Simulation summary

Task: estimate the r²SCAN result for Fe on Ga's site with added H near the interface of Al2O3 on GaN(0001) (3.4 Å deep in GaN, interface 1, Ga-face (0001) GaN/Al<sub>2</sub>O<sub>3</sub>) (remark: one site in one model; the passivant doesn't stay bonded at the defect; its depth differs with its charge; not checked against measurements).
Answer: binding energy of H referenced to interstitial H (5.1 Å into GaN), Fermi energy at the VBM of GaN, positive = bound 0.20 eV